DFT results

According to harmonic transition-state theory on rev-vdW-DF2, the decomposition of surface-bound CH3NCCH to surface-bound CH2NCCH and hydrogen adatom on Ru(10-11) (remark: this method missed its lab check on barriers) has a log10 of the forward rate constant in s⁻¹ at 200 °C of 6.0, a log10 of the forward rate constant in s⁻¹ at 300 °C of 7.1, a log10 of the forward rate constant in s⁻¹ at 400 °C of 8.0 and a log10 k_b (s⁻¹ per site, unit coverages) at 300 °C of 6.7. According to harmonic transition-state theory on rev-vdW-DF2, the reaction CH3* → CH2* + H* on Al-terminated RuAl(100) precovered with 5.6 CH3 per nm² (simulation cell of 1.07 nm² in the surface plane) (remark: this method missed its lab check on clean surfaces' barriers; the layer rearranges into a higher form than its reference, and a lower one may exist) has a log10 of the forward rate constant in s⁻¹ at 200 °C of -3.7, a log10 of the forward rate constant in s⁻¹ at 300 °C of -0.8 and a log10 of the forward rate constant in s⁻¹ at 400 °C of 1.2.